formula, space group, system, method, result
MoSi2N4, P63/mmc, no spin, r2SCAN, ρ_calc 4.73 g cm⁻³; cohesive energy per atom 5.97 eV atom⁻¹
CsTlAg2Se2, P4mm, -, HSE06, calculated Eg 1.52 eV